Simulation summary

BiAlSe, freestanding sheet | HSE06 | ionization energy: 4.63 eV
(11$\bar{2}$0)-oriented Cd$_5$SSe$_3$Te surface [R3m], 8.6 Å thick | r2SCAN | ionization energy: 5.88 eV
(001)-oriented TlI$_3$ surface [Pnma], 14.4 Å thick | HSE06 | ionization energy: 6.79 eV
Sn2S3, sheet | MS0 | ionization energy: 5.87 eV
(010)-oriented ReFeCa$_2$O$_6$ surface [P2$_1$/c], 5.5 Å thick | HSE06 | ionization energy: 5.77 eV
(11$\bar{2}$0)-oriented BiSrCsBr$_6$ surface [P312], 15.3 Å thick | optB88-vdW | ionization energy: 6.59 eV
(001)-oriented GaYF$_6$ surface [Fm$\bar{3}$m], 12.2 Å thick | r2SCAN | ionization energy: 8.91 eV
(110)-oriented chalcopyrite CuBSe$_2$ surface, 7.4 Å thick | PBEsol | ionization energy: 5.09 eV
PtSSe [Cm], freestanding sheet, 2L | optB88-vdW (remark: doubtful) | ionization energy: 5.21 eV
Zn2OS [I-42d], (110) surface, 7.0 Å film | PBEsol | ionization energy: 6.02 eV
(101)-oriented In$_2$Co surface [I4/mcm], 4.2 Å thick | HSE06 | ionization energy: 4.14 eV
(11$\bar{2}$0)-oriented SrHSBr surface [P6$_3$mc], 9.3 Å thick | r2SCAN | ionization energy: 6.27 eV
CoMg$_2$Br$_6$ [P$\bar{3}$1m], freestanding sheet, 1 ML | HSEsol | ionization energy: 7.91 eV
Cs2ScAgF6 [Fm-3m], (110) surface, 6.3 Å film | PBEsol | ionization energy: 6.32 eV
(010)-oriented Hg$_5$BeTe$_6$ surface [Cm], 13.5 Å thick | SCAN+rVV10 | ionization energy: 5.04 eV
(110)-oriented V$_2$Ga$_2$O$_7$ surface [C2/m], 4.9 Å thick | r2SCAN | ionization energy: 4.96 eV